DFT results

| Compound | Space group | System | Functional | Remark | Average electron effective mass [m_e] |
|---|---|---|---|---|---|
| SnPtS4 | P2/m | - | PBE+D3(BJ) | - | 0.45 |
| SrFe₂P₄O₁₄ | P1̄, #2 | +3% (001) biaxial strain, out-of-plane dimension fixed | rSCAN | not the ground state; doubtful | 6.30 |
| Ag₂Cu₂OS | Cmm2, #35 | uniaxial strain ∥ [100]: -2% | PBE | - | 0.61 |
| In₂Al₃BN₆ | P3m1, #156 | - | PBE | doubtful: the gap is so narrow that the bands may be inverted | 0.19 |
| La₂FeGaO₆ | R3̄, #148 | - | PBE | not the ground state; doubtful | 3.61 |
| Ba₃HfTi₂O₉ | P4mm, #99 | uniaxial strain ∥ [001]: -2% | PBE | - | 0.68 |
| LaSbSc₂O₆ | R32, #155 | at 16 GPa | mBJ | - | 0.44 |
| ordered Hf₀.₂₅Zr₀.₇₅O₂ | P4̄m2, #115 | +1.6% (001) biaxial strain, out-of-plane dimension fixed | rev-vdW-DF2 | - | 0.85 |
| cubic LaAlO3 | Pm-3m | +3% uniaxial strain along [110] | WC | - | 0.55 |
| InGaAlN₃ | P3m1, #156 | - | PW91 | - | 0.12 |
| MgAl₂SiO₆ | P6̄m2, #187 | - | PBE | - | 0.38 |
| WMo2S6 | P3m1 | +1% uniaxial strain along [11-20] | GFN1-xTB (tight binding) | doubtful: it relaxed to a cell whose proportions differ from the given one's by over 8% | 0.83 |
| ScTaO₄ | I4̄m2, #119 | uniaxial strain ∥ [100]: +1.5% | GLLB-SC | - | 0.66 |
| Ge7Si9 | Pm | +1.2% biaxial strain in the (010) plane | PBEsol | - | 0.24 |
| Al2PAs | Pmn21 | - | revPBE+D3(BJ) | doubtful | 0.32 |
| GeHf₂O₆ | C2, #5 | (100) biaxial strain, ε = +2.4% | PBE | - | 0.65 |